First-principles data

Formula  Space group  Method  D(EF) [per eV per atom]
calcium hafnium nickel silicide CaHfNi4Si4  P4/mmm, #123  r2SCAN  0.51
intermetallic Nb3PdAg  I4mm, #107  r2SCAN  0.56
intermetallic MnRhCuSn  F-43m, #216  r2SCAN  0.43
intermetallic MgCuAu6  P4/mmm, #123  r2SCAN  0.31
scandium hafnium arsenide Sc5HfAs6  C2/m, #12  r2SCAN  0.18
intermetallic Ti3PdIn2  P4/mmm, #123  r2SCAN  0.49
intermetallic LaY3Bi4  Cmmm, #65  r2SCAN+rVV10  0.11
MnSeS  C2/m, #12  r2SCAN+rVV10  0.12
intermetallic Mg4Pd3Cu  R-3m, #166  r2SCAN  0.33
Ag2Te2Se3  P-1  r2SCAN+rVV10  0.34
intermetallic Zr5Bi2  C2/c, #15  r2SCAN  0.89
Ti5NbAl6  Immm  r2SCAN  0.57
silver bismuth selenide AgBiSe3  Cmcm, #63  r2SCAN+rVV10  0.070
intermetallic TiNb2Al2  P4/mbm, #127  r2SCAN  0.69
intermetallic TmCu4Al8  I4/mmm, #139  r2SCAN  0.25
VMnFe4Si2  R-3m  r2SCAN  0.33
sodium zinc tin arsenide Na2Zn3SnAs4  Cm, #8  r2SCAN  0.007
La5B3O13  P63/m, #176  r2SCAN  0.51
tantalum vanadium carbide TaVC2  R-3m, #166  r2SCAN  0.35
Nd5Ru19P12  P-62m  r2SCAN  0.45
intermetallic Mg2NiCuGa4  Amm2, #38  r2SCAN  0.25
magnesium iridium boride Mg3Ir5B2  P4/mbm, #127  r2SCAN  0.29
Y5CuIn4  P4/mmm  r2SCAN  0.58
intermetallic Nb2Fe3Zn  R-3m, #166  r2SCAN  0.77